DFT results

LaB8 [P6/mmm, no. 191]; MS2; atomic volume: 15 Å3/atom
Mg7In [P-6m2, no. 187]; TPSS; DOS within ~0.4 eV of E_F: 0.417 states/eV per atom
ordered Mg0.25Cd0.75S0.75Te0.25 [Cm, no. 8], V_Cd⁰ center (site 4 of 6), 32-atom cell, μ_i = μ_i(pure element); PET-MAD-S 1.6 (machine-learned potential); ΔE_f: 2.5 eV
Ag5Au3 [Pmm2]; r2SCAN; atomic volume: 17 Å3/atom
SrCuNiP2 [I-4m2, no. 119]; r2SCAN; a-axis lattice constant: 4.044 angstrom; lattice parameter c: 9.678 angstrom; mass per unit volume: 5.704 g/cm³; avg. NN distance r_NN: 2.502 angstrom; shortest interatomic distance: 2.350 angstrom
AgInSn3 [C2/m, no. 12], (001)-oriented surface, 11.6 Å thin film; r2SCAN; specific surface energy: 0.4 J/m²
PbFCl-type CaHCl, Br_Cl center, 1-in-16 replacement; LDA (remark: doubtful: it includes the strain energy of another functional's geometry); ΔE_sub: 0.6 eV
Ca2Zr3O8 [C2/m, no. 12], (100)-oriented surface, 5.2 Å thin film; r2SCAN; avg. NN distance r_NN: 2.093 angstrom; extent of the slab's atomic coordinates along the surface normal: 3.857 angstrom; shortest interatomic distance: 2.077 angstrom
CrPd14Ag [P4/mmm, no. 123]; PBEsol; a-axis lattice constant: 5.492 angstrom; lattice parameter c: 7.720 angstrom
Na2TlBiI6 [R3, no. 146], V_I⁰ center (site 2 of 2), 30 atoms/cell; r2SCAN (remark: doubtful: a reported test of magnetic order or of stability may not show what is said of it); maximum host-atom displacement: 2.549 angstrom
Pb5ZnS5Te [P1], neutral S vacancy (site 1 of 5), 24-atom cell, from the pure elements; r²SCAN+rVV10; ΔE_f: 2.4 eV
ordered LiSi1.5Ge0.5As3 [P1, no. 1]; HSE06; m_e*: 0.23 m_0